Within r2SCAN, Ag2Al4Ga5 in C2/m is found to have a nearest neighbours (Ag–Ga) of 2.66 Å, a nearest neighbours (Ga–Ga) of 2.68 Å, a nearest neighbours (Ag–Al) of 2.69 Å and a nearest neighbours (Ga–Al) of 2.70 Å.
Experiment gives SZn (phase not stated) a refractive index of 2.35 (at 589 nm, 293 K) and an electronic permittivity of 5.07 (square of refractive index, labelled sodium D line). Experiment gives SZn (wurtzite, P63mc) a size of the birefringence of 0.02. SZn in P3m1 was studied in r2SCAN shifted to the HSE06 gap, where its refractive index at long wavelengths equals 2.28, its electronic permittivity equals 5.21, its refractive index at 589 nm equals 2.37, its birefringence at long wavelengths equals 0.003, its birefringence at 589 nm equals 0.003 and its Abbe number equals 20.
Within r2SCAN, In4SrY3 in P4/mmm (remark: metallic, and in good metals electrons carry most of the heat) is found to have a bulk over shear modulus of 2.13, a longitudinal sound speed of 3.77 km/s, a transverse sound speed of 2.03 km/s, a mean sound speed of 2.26 km/s, a Debye temperature of 222 K and a minimum lattice thermal conductivity of 0.47 W/(m K).
Within r2SCAN, CSc2Si2W2 in C2/m is found to have an absorption of a small sphere in water (400 to 700 nm) of 13 μm²/μm³ and an absorption of a small sphere in water (700 to 1350 nm) of 5.3 μm²/μm³.
Within r2SCAN, Ge2Ru3Ta in P4/mmm is found to have a shear modulus of 78.9 GPa, a Young's modulus of 214 GPa, a Poisson ratio of 0.35, a density of 12.2 g/cm³, a hydrostatic bulk modulus of 244 GPa and a universal anisotropy index of 0.20.
Within r2SCAN+rVV10, C8H8N2O2 in P-1 is found to have an electron density of states mass of 3.3 m_e, an effective density of conduction states at 300 K of 1.5e+20 per cm³, a distance to the next conduction band of 0.16 eV, a hole mass of 4.5 m_e, a hole density of states mass of 7.1 m_e and an effective density of valence states at 300 K of 4.7e+20 per cm³.
Within HSE06, Rb3ScAs2 in Ibam is found to have a calculated band gap of 1.27 eV.
AmCu2 in P6/mmm was studied in r2SCAN, where its volume equals 19.3 Å³ per atom.